Computed values

| compound | symmetry | theory | formation energy from the elements [eV per atom] |
|---|---|---|---|
| RhSb | Pnma, #62 | PET-OMAD-S (machine-learned potential) | -0.50 |
| CdIn4P4Se | R3m, #160 | DFT (r2SCAN) | -0.43 |